Simulation summary

According to PBEsol ΔSCF on r²SCAN+rVV10 geometries, a surface Ti atom (bonded to 5 O, and to O of the adsorbate; 1.6 Å below the adsorbate-free surface's top heavy atom) beside the adsorbed product of the step O-Ti(C5Me5)(OMe)2* + H2O → O-Ti(C5Me5)(OH)(OMe)* + MeOH (earlier: Ti(C5Me5)(OMe)3 binds at O-H and loses OMe as MeOH) on hydroxylated anatase TiO2(001) surface (4.7 terminal OH/nm²) (adsorbed at an areal density of 0.78/nm²) (remark: its lab check passed, but had no case like this; the real surface's full reconstruction is left out; its calibration, in a metal, may not carry over; the product may have lower forms; less sure, as electrons probably drifted into a level that the hole pulls down; less sure for a transition metal in a compound) has an E_B(Ti 2p3/2) (adsorbate-free surface E_vac = 0, calibrated to one experimental line) of 463.09 eV. At the r²SCAN ΔSCF on r²SCAN+rVV10 geometries level, a surface Ti atom (bonded to H and 8 Si, and to Si of the adsorbate; 0.1 Å above the adsorbate-free surface's top heavy atom) beside intact adsorbed SiH3(NiPr2) on clean C54-TiSi2(001) (adsorbed at an areal density of 0.64/nm²) (remark: its lab check passed, but had no case like this; the thin slab distorts; the surface is metastable, as it has a lower form; its calibration, in a metal, may not carry over; a bond of the surface opens) shows a Ti 2p3/2 core-level binding energy (CLBE, Fermi-level reference, aligned to one measured peak) of 453.86 eV. According to r²SCAN ΔSCF on r²SCAN+rVV10 geometries, a surface Ti atom (bonded to 5 N, and to O of the adsorbate; 0.1 Å below the adsorbate-free surface's top heavy atom) beside intact adsorbed COS on pristine TiN(100) (adsorbed at an areal density of 0.86/nm²) (remark: its lab check passed, but had no case like this; its calibration, in a metal, may not carry over) has a Ti 2p3/2 core-level binding energy (CLBE, Fermi-level reference, aligned to one measured peak) of 454.97 eV. At the PBEsol ΔSCF on r²SCAN+rVV10 geometries level, a Ti atom (bonded to 4 I, and to Si of the surface) of intact adsorbed TiI4 on p(2×2) asymmetric-dimer reconstruction of clean Si(100) (adsorbed at an areal density of 0.85/nm²) (remark: its lab check passed, but had no case like this; its calibration, in a metal, may not carry over; at best metastable, as a reacted form is lower; less sure, as electrons probably drifted into a level that the hole pulls down; about the mean of a spin-split line; less sure for a transition metal in a compound) shows an E_B(Ti 2p3/2) (adsorbate-free surface E_vac = 0, calibrated to one experimental line) of 459.87 eV.